Simulation summary

At the mBJ level, Se substituting for P in Al4PAsSb2 [Amm2] (1 in 4) (remark: doubtful) shows a total spin moment per cell of 0.111 μB and a maximum local spin moment of 0.009 μB.